Calculated properties

Calculations on monoclinic Ba4P in Cm with r²SCAN+rVV10 yield a magnetic moment per atom of 0.1 μB/atom.
With r2SCAN, we obtain for hexagonal LaSc2Ni9 in P63/mmc a magnetic moment per atom of 0.1 μB/atom.